Within r2SCAN meta-GGA, a (010)-oriented surface of Sr3Cu2Ge3 (strontium copper germanide) [Cmcm, orthorhombic] (11.4 Å film) is found to have a surface formation energy of 0.8 J m⁻².
The (001) surface of Nb2V2C3 [C2/m] (14.9 Å film) was studied in PET-OMat-S (machine-learned potential), where its surface formation energy equals 1.9 J m⁻².
The (100) surface of PtSnS [Pca21] (12.2 Å film) was studied in HSE12 (remark: doubtful: it includes the strain energy of another functional's geometry), where its surface formation energy equals 1.1 J m⁻².
the (110) intermetallic Pd2InAl surface [P4/mmm, tetragonal] (8.6 Å film) was studied in HISS (remark: doubtful: it includes the strain energy of another functional's geometry), where its surface formation energy equals 1.2 J m⁻².
Within HSE06 hybrid DFT, the (10-11) surface of MgCrO3 [R-3] (8.2 Å film) (remark: doubtful: it includes the strain energy of another functional's geometry) is found to have a surface formation energy of 0.9 J m⁻².
Within r2SCAN meta-GGA, the (311) intermetallic Sr2Rh surface [Fm-3m, cubic] (10.9 Å film) (remark: doubtful: the cells may differ in a second way, such as a distortion that only some of them made, so their differences needn't come from the stated change) is found to have a surface formation energy of 0.6 J m⁻².
the (110) intermetallic ZrTi4Fe5 surface [P4/mmm, tetragonal] (8.4 Å film) was studied in EAM (force field), where its surface formation energy equals 1.9 J m⁻².
Within r2SCAN meta-GGA, the (110) Rb2KOCl surface [Cmcm, orthorhombic] (15.8 Å film) is found to have a surface formation energy of 0.3 J m⁻².
Within PET-MAD-S 1.6 (machine-learned potential), the (010) surface of KO3I [P21/m] (6.4 Å film) is found to have a surface formation energy of 0.2 J m⁻².
Within SevenNet-0 (machine-learned potential), a (100)-oriented surface of BaNi3P2 (barium nickel phosphide) [C2/m, monoclinic] (19.8 Å film) is found to have a surface formation energy of 0.9 J m⁻².
Within r²SCAN+SOC, the (010) intermetallic Zr6IrCu5 surface [Cmmm, orthorhombic] (20.4 Å film) (remark: doubtful: it includes the strain energy of another functional's geometry) is found to have a surface formation energy of 1.7 J m⁻².
Within DFT (PBEsol), the (010) intermetallic Pd2In surface [Pnma, orthorhombic] (8.4 Å film) is found to have a surface formation energy of 1.5 J m⁻².